Simulation summary

surface of amorphous HfO2, initially bare, with 10.0 HCl per nm² added, recoil ejection of HCl from the surface, kick along the outward normal to the group HCl as a whole, which has no covalent bonds to the surface and whose Cl lies 1.31 Å below the highest atom, 1.19 nm² cell at 0 K, one trajectory after a recoil of 0.4014 eV by r2SCAN molecular dynamics (remark: may be off, as the trajectory didn't conserve energy well; a learned potential made the glass) => magnetic moment summed over the atomic spheres of the HCl at 35.8 fs 0.00 Bohr magnetons, magnetic moment summed over the atomic spheres of the HCl at 74.8 fs 0.00 Bohr magnetons, magnetic moment summed over the atomic spheres of the HCl at 119.8 fs 0.00 Bohr magnetons, magnetic moment summed over the atomic spheres of the HCl at 169.3 fs 0.00 Bohr magnetons, magnetic moment summed over the atomic spheres of the HCl at 224.8 fs 0.00 Bohr magnetons, magnetic moment summed over the atomic spheres of the HCl at 286.3 fs 0.00 Bohr magnetons